DFT results

| Compound | Space group | Case | Theory | Remark | Lowest principal component of the activation elastic dipole tensor, transition state minus the orientation average of the ground state (positive if the crystal expands) [eV] | Intermediate principal component of the activation elastic dipole, saddle point minus orientation-averaged ground state (positive if it expands the crystal) [eV] | Largest principal value of the saddle-point elastic dipole tensor relative to the orientationally averaged ground-state dipole tensor (positive for lattice expansion) [eV] |
|---|---|---|---|---|---|---|---|
| zinc-blende SiC | - | Pd diffusing interstitially, path: the lowest for long-range travel, charge +1 | r²SCAN | not checked against measurements | -8.3 | -4.2 | 14.7 |
| anatase (TiO₂) | - | Cr diffusing interstitially, path: the lowest for long-range travel, charge +3 | PBEsol | a rival form or path lies close; the supercell may bias an open shell's anisotropy; not checked against measurements | -8.1 | -1.7 | 4.9 |
| zinc-blende ZnS | - | Cr diffusing interstitially, path: the lowest for long-range travel, charge +1 | PBEsol | not checked against measurements | 0.1 | 3.4 | 3.4 |
| B1 TaC | - | Vac_C-mediated B_C diffusion, path: the lowest for long-range travel | r²SCAN | a rival form or path lies close; not checked against measurements | -2.0 | 3.2 | 23.4 |
| rutile SnO₂ | - | N diffusing interstitially, path: the lowest for long-range travel along one line, charge +3 | HSE06 | not checked against measurements | -9.7 | -4.9 | 2.8 |
| rhombohedral LaAlO3 | R-3c | Zn migration by the interstitial mechanism, path: the lowest for long-range travel, charge +2 | HSE06 | rough, as the host's stress is far from linear; not checked against measurements | -9.8 | -6.4 | 28.3 |
| sinoite (Si₂N₂O) | - | Ni diffusing interstitially, path: the lowest for long-range travel along one line, charge +1 | HSE06 | a rival form or path lies close; the supercell may bias an open shell's anisotropy; not checked against measurements | 1.0 | 2.3 | 5.6 |
| InP | - | Hf diffusing interstitially, path: the lowest for long-range travel, charge +4 | PBEsol | the same calculation in r2SCAN missed its lab check | -4.1 | 3.4 | 3.4 |
| α-Al₂O₃ | No. 167 | Ta diffusing interstitially, path: the lowest for long-range travel along one line, charge +2 | r²SCAN | a rival form or path lies close; the supercell may bias an open shell's anisotropy; not checked against measurements | -1.8 | 3.7 | 5.9 |
| Pt | - | Vac_Pt-mediated Ge_Pt diffusion, path: the lowest for long-range travel | RPBE | the same calculation in PBEsol missed its lab check | 2.1 | 2.1 | 7.6 |
| GaP | - | B diffusing interstitially, path: the lowest for long-range travel, charge -1 | r²SCAN | a rival form or path lies close; not checked against measurements | -6.2 | -0.1 | 12.0 |
| θ-TaN | No. 187 | Vac_Ta-mediated Zr_Ta diffusion, path: the lowest for long-range travel | r²SCAN | a rival form or path lies close; not checked against measurements | -0.9 | 1.3 | 19.0 |
| ZrSiO4 | I41/amd | Ge migration by the interstitial mechanism, path: the lowest for long-range travel along one line, charge 0 | r²SCAN | a rival form or path lies close; not checked against measurements | -4.2 | 1.5 | 4.2 |
| MgO | - | Ar diffusing interstitially, path: the lowest for long-range travel, charge 0 | HSE06 | a rival form or path lies close; not checked against measurements | -22.2 | 9.1 | 17.1 |